r²SCAN gives a Zn atom (with a share of the trapped electrons; neighbours O at 2.02, 2.09 and 2.22 Å; nearest metal Zn at 2.50 Å; 5.04 Å from the defect) at interstitial H (charge -1; as a hydroxyl; nearest metals Ga at 2.4 Å, Zn at 2.6 Å, Zn at 2.6 Å, In at 2.8 Å and Ga at 2.9 Å) in amorphous InGaZnO_x (In/Ga/Zn molar ratio 2/2/1) (remark: not checked against measurements; a learned potential made the glass; it may ionize in a larger cell; metals trap two of the electrons, and in HSE06 such forms are almost never as stable as charge +1; without the cell's charged background, about 0.2 eV higher per unit of positive charge; with the core hole its sign may differ) an initial-state Zn 1s binding-energy shift (relative to its element's mean in the defect-free film) of 0.63 eV and an initial-state Zn 1s binding-energy shift (relative to the same atom without the defect) of -0.08 eV. harmonic transition-state theory on r2SCAN+rVV10//rev-vdW-DF2 predicts that the reaction MoHCp(CO)* → MoCp(CO)* + H* on Mo(110) (remark: the same calculation in rev-vdW-DF2 missed its lab check on barriers) has a log10 of the forward rate constant in s⁻¹ (200 °C) of 9.1, a log10 of the forward rate constant in s⁻¹ (300 °C) of 9.8 and a log10 of the forward rate constant in s⁻¹ (400 °C) of 10.4. r2SCAN with spin–orbit coupling predicts that Y5Ru2 (C2/c) (relaxed using the r2SCAN functional, b the shortest axis and a the longest) has a product ρλ of resistivity and mean free path (constant mean free path, from the conductivity's mean over directions) of 33.7 ×10⁻¹⁶ Ω m². GGA-PBEsol predicts that migration of the H interstitial in alpha-quartz silicon dioxide (P3221) (path: the lowest for long-range travel along one line, charge +1) (remark: not checked against measurements) has a migration barrier of 0.28 eV, a migration volume (positive if pressure raises the barrier) of 2.9 Å³, a slope of the migration barrier with tensile biaxial strain in the (001) plane of -11 meV/%, a slope of the migration barrier with tensile strain under uniaxial stress along [100] (minimum over orientations) of -48 meV/% and a slope of the migration barrier with tensile strain under uniaxial stress along [100] (maximum over orientations) of 19 meV/%. r2SCAN+rVV10 predicts that the reaction Cl* + H* → HCl(g) (recombinative desorption) at neighbouring atoms of two dimers in one row (Si-Cl and Si-H) on otherwise clean Si(001)-2×1 under −3.0% in-plane strain (2.22 nm² simulation cell) (remark: a state with two lone dangling bonds may have a lower, spin-polarized form) has a zero-point correction to the reaction energy (to the separated products) of -0.09 eV. B2GP-PLYP-D3(BJ)//ωB97X-D3(BJ) predicts that gaseous TeMe(NHMe) (name: methyl(methylamido)tellurium) (remark: not checked against measurements) has a vertical ionization energy of 7.93 eV and an adiabatic ionization energy of 7.27 eV. r2SCAN with semicore states gives an O atom (bonded to 4 Zn at 1.91 to 2.02 Å) in amorphous In-Zn oxide (In:Zn = 1:5) (defect-free, quenched sample 2) (remark: such values missed their lab check; a learned potential made the glass) a quadrupole coupling C_Q of ¹⁷O of 3.32 MHz. harmonic transition-state theory on r2SCAN+rVV10//rev-vdW-DF2 predicts that the reaction of adsorbed H2 with adsorbed Cl to give adsorbed HCl and adsorbed H on Ru(0001) pre-covered with 6.9 Cl atoms per nm² (periodic surface cell of 1.02 square nanometres) (remark: the same calculation in rev-vdW-DF2 missed its lab check on clean surfaces' barriers) has a log10 of the forward rate constant in s⁻¹ (200 °C, per site at unit coverages) of -1.3, a log10 of the forward rate constant in s⁻¹ (300 °C, per site at unit coverages) of 0.5 and a log10 of the forward rate constant in s⁻¹ (400 °C, per site at unit coverages) of 1.7. rev-vdW-DF2 gives AlCpCl adsorbed on Al/Ir-terminated IrAl(110) (remark: this method missed its lab check) a formation energy (against Al(s), CH4(g), HCl(g) and H2(g)) of 1.56 eV. r2SCAN-D4//ωB97X-D3(BJ) predicts that gaseous Si(iPr)Cl2 (name: dichloro(isopropyl)silicon) (remark: this method's mean absolute error is over its lab check's limit) has an adiabatic electron affinity of 2.03 eV. HSE predicts that Cu on Ti's site in anatase TiO2 (I41/amd) (charge 0, spin 3/2, about C2v symmetry, nucleus: O with 1 Cu at 2.02 Å and 2 Ti at 2.10 Å, 2.02 Å from the atom with the most spin) (remark: a lower, rearranged state exists) has an isotropic ¹⁷O hyperfine coupling a of -29.2 MHz, an axial ¹⁷O hyperfine coupling b (A∥ = a + 2b) of -39.9 MHz, a quadrupole coupling eQVzz/h of ¹⁷O of -13.3 MHz, a field-gradient asymmetry η of 0.11, a net spin on the atom (in its Voronoi cell) of 1.006 electrons and a net s spin on the atom (in its PAW sphere) of 0.018 electrons. PBE0-D3(BJ)/SMD//B3LYP-D4 with 12 explicit outer waters predicts that the complexation reaction [MoO2F2(H2O)2] + HF ⇌ [MoOF3(OH)(H2O)] + H2O in aqueous medium (remark: not checked against measurements, and ωB97M-V/SMD's mean absolute error on binding constants is 1.8 log units; a species often fell apart among outer waters) has a log10 of the equilibrium constant at 25 °C of -7.6. PBEsol on r2SCAN geometries gives Rh migration by the vacancy mechanism in NiAl (Pm-3m) (on Al's site, paired with a vacancy of Al, rich limits set by the pure elements or spontaneous vacancies, ignoring other compounds) (remark: the same calculation in r2SCAN missed its lab check; a lower, disordered structure isn't counted; an upper bound; diffusion in real samples may be far faster) an activation energy of diffusion with equilibrium vacancies (Ni-rich) of 2.82 eV and an activation energy of diffusion with equilibrium vacancies (Al-rich) of 3.94 eV. transition-state theory on rev-vdW-DF2//r2SCAN+rVV10 predicts that the ligand transfer F* + SiCl4 → Cl* + SiFCl3, which hands Cl to a top La atom (originally bonded to 9 F; already with 1 Cl in place of as many F) on LaF3(0001) facet (in-plane supercell area: 1.33 nm2) (remark: r2SCAN+rVV10 missed its lab check on barriers; other bonds change too; the barrier may be largely the molecule's release from another site) has a log10 of the rate of crossing the barrier in s⁻¹ (from the gas at 1 Torr, per free site, 150 °C) of 0.1, a log10 of the rate of crossing the barrier in s⁻¹ (from the gas at 1 Torr, per free site, 250 °C) of 0.3, a log10 of the rate of crossing the barrier in s⁻¹ (from the gas at 1 Torr, per free site, 350 °C) of 0.5, a log10 of the rate constant of crossing the barrier in s⁻¹ (from the adsorbed state, 150 °C) of 6.0, a log10 of the rate constant of crossing the barrier in s⁻¹ (from the adsorbed state, 250 °C) of 7.1 and a log10 of the rate constant of crossing the barrier in s⁻¹ (from the adsorbed state, 350 °C) of 7.9. one-shot HSE06 on r2SCAN+rVV10 orbitals and geometries gives a polar o-phase (Pca21) ZrO2 (001) film with 8 layers of metal ions and vacuum on both sides (polar axis [001], adsorbed species: OH⁻ (positive face) and H⁺ (negative face), 1 each per 27 Å²) (remark: not checked against measurements; sensitive to the arrangement of H; the k-mesh can miss a band edge) an ionisation energy (polarization's positive face) of 7.35 eV, an ionisation energy (polarization's negative face) of 7.22 eV, an electron affinity (polarization's positive face) of 2.32 eV, an electron affinity (polarization's negative face) of 2.19 eV and a calculated band gap (counting any surface states) of 5.0 eV. r2SCAN on r2SCAN+rVV10 geometries gives the reaction Si-N + HCl → Si-Cl + H-N of one molecule with one Si-N bond in SiOCN glass (H atomic fraction 11%, model stoichiometry Si40O40N18C10H14) (attack on Si bonded to 3 O and 1 N at one representative 1.74 Å bond, leaving N bonded to 1 H and 2 Si, its other bonds at 107° and 139° to the attacked one) (remark: the same calculation in r2SCAN+rVV10 missed its lab check on reaction energies; the glass is a bond-switching model; the attacked bond doesn't fully break) a reaction energy (from the free gas and the empty glass, negative if favourable) of 1.06 eV. rev-vdW-DF2 predicts that Re on Mo's site in free-standing monolayer MoS2 (2H) under 2% biaxial compression has a most stable charge with Fermi level in mid gap of 1 e. scalar-relativistic r2SCAN predicts that an isolated pair of neutral Li and V atoms (lowest electronic state found) has a highest occupied orbital energy (2.2 Å apart) of -3.35 eV. r2SCAN+rVV10 predicts that the etch step F2(g) → F (on a further H) + F (on a further N), with the surface's N-H parted, which frees HF (the first reaction of F2 near the Si-N back bond of (*N)3SiF) on F/NH-terminated a-Si3N4 (4.3 F/nm², 4.3 NH/nm²) (at a site with one N that starts bonded to Si at 1.74, Si at 1.77 and Si at 1.79 Å, 1.16 nm² cell) (remark: one patch of a glass that a learned potential made; one site of one small amorphous model; the surface is metastable, as it has a lower form) has a highest occupied level of the slab (before the step, relative to vacuum) of -6.24 eV and a lowest unoccupied level of the slab (before the step, relative to vacuum) of -2.20 eV. rev-vdW-DF2//r2SCAN+rVV10 predicts that the removal of one surface atom as GaCl3(g) on initially clean amorphous InGaZnO4 with 3.4 O atoms per nm² each replaced by 2 Cl (in-plane supercell area: 1.16 nm2) (remark: not checked against measurements; a rebuilt layer, which a real surface needn't reach; an upper bound; one patch of a glass that a learned potential made) has a removal energy (at the easiest site found, with any ligands taken from the surface) of 2.79 eV. a collision-limit estimate on CCSD(T)//PBE0-D3(BJ) predicts that the gas-phase reaction GaCl3(CO) → GaCl3 + CO (remark: not checked against measurements; at the collision or kT/h limit) has a log10 of an upper bound on the high-pressure rate constant in s⁻¹ (200 °C) of 13.0. ωB97M(2)//PBE0-D3(BJ) gives the gas-phase reaction SiMe3(NC4H8) + H2O → SiMe3(OH) + pyrrolidine (NC4H8: pyrrolidino) (remark: not checked against measurements) a reaction enthalpy at 298 K of -37.2 kJ/mol. harmonic transition-state theory on RPBE//rev-vdW-DF2 predicts that *CH3NCH2 → *CH2NCH2 + *H on t-WSi2(112) (tetragonal phase, Si-terminated) has a log10 of the backward rate constant in s⁻¹ (300 °C, per site at unit coverages) of 3.3 and a log10 of the reaction probability per collision from the gas (300 °C) of -2.5. B3LYP-D4/C-PCM predicts that the first transition state in the aqueous cleavage of the Si-Si bond of Si(GeH3)2(OH)-SiH3 (a cluster model of SiGe) by HF2⁻ (3 further explicit waters, etchant at 1 mol/L, associative path; at this point: Si-F forms and 2 H transfers) has a Si-Si distance (bond to the leaving group) of 2.350 Å, a magnitude of the imaginary frequency of 112 cm-1, a Si-F distance (forming bond) of 2.123 Å and an angle between the forming bond and the bond to the leaving group of 78 degrees. HSE06 (partly with r2SCAN force constants) + T-matrix and Boltzmann transport gives Sb on B's site in BN (F-43m) (neutral, 1e20 defects/cm³) (remark: the same calculation in r2SCAN missed its lab check; from a small supercell, whose images affect the defect strongly) a reduction of the lattice thermal conductivity at 300 K of 75 % and an added thermal resistivity at 300 K of 3.3 m K/kW. ωB97M-V//ωB97X-D3(BJ) predicts that the gas-phase dissociative electron attachment e⁻ + Cu(OH) → Cu + OH⁻ (remark: not checked against measurements) has a thermochemical threshold energy at 0 K of 1.44 eV. scalar-relativistic Hartree-Fock predicts that the Sn–Hg pair (neutral atoms, isolated) (lowest state identified, atoms colliding head-on, vs. initial relative kinetic energy) (remark: not checked against measurements) has a distance of closest approach (at 1 eV) of 2.381 Å, a distance of closest approach (at 3 eV) of 2.136 Å, a distance of closest approach (at 10 eV) of 1.847 Å, a distance of closest approach (at 30 eV) of 1.579 Å, a distance of closest approach (at 100 eV) of 1.292 Å and a distance of closest approach (at 300 eV) of 1.031 Å. PBE0-D3(BJ)//ωB97X-D3(BJ) gives the process PbOCl(g) + e⁻ → PbO(g) + Cl⁺(g) + 2e⁻ (remark: not checked against measurements) a thermochemical threshold energy at 0 K of 15.09 eV. HSE predicts that Pca2₁ HfO2 with Sc on 9.38% and P on 9.38% of the cation sites (0 GPa, Hf26Sc3P3O64 quasirandom supercell, single configuration) (remark: not checked against measurements) has a calculated band gap (counting any defect levels) of 5.6 eV. r2SCAN on PBEsol geometries predicts that Si randomly substituted for Ta in tantalum mononitride (TaN) (Fm-3m) (concentration 6% on the tantalum sublattice, 2.9 per 100 sites overall) (remark: the perfect host distorts too) has a rough share of the projected density of states at the Fermi level (on Ta) of 87 %, a rough share of the projected density of states at the Fermi level (on N) of 13 % and a rough share of the projected density of states at the Fermi level (on Si) of 1 %. rev-vdW-DF2//r2SCAN+rVV10 gives the etch step *TiBr2 + *Br → TiBr3(g) (the Ti is an adatom, and takes Br from the terrace) on Ti(0001) with 0.8 Br/nm² on the terrace (in-plane supercell area: 1.19 nm2) (remark: not checked against measurements; its electronic state is in doubt; other bonds change too; r2SCAN+rVV10's magnetism here may be an artefact) an activation barrier of 0.23 eV and a reverse barrier (from the adsorbed products) of 0.02 eV. RPBE on rescaled r2SCAN geometries predicts that a free-standing (100) slab, 1.14 nm thick, of rhodium metal (Rh) (Fm-3m) (6-atomic-layer film with current flowing along [011] at 300 K) (remark: not checked against measurements) has a ballistic conductance per width of 26.9 G₀/nm, a ballistic conductance per cross-sectional area of 1.80 ×10¹⁵ S/m², a ratio to the bulk's ballistic conductance per area of 0.797 and a ratio to the bulk's conductivity (at the same constant relaxation time) of 0.618.